First-principles data

When La3Sb [Pm-3m] is calculated with DFT (r2SCAN), the formation energy is -0.72 eV per atom.
When Li3AlO3 [P-31m] is calculated with DFT (r2SCAN), the volume is 8.2 Å³ per atom.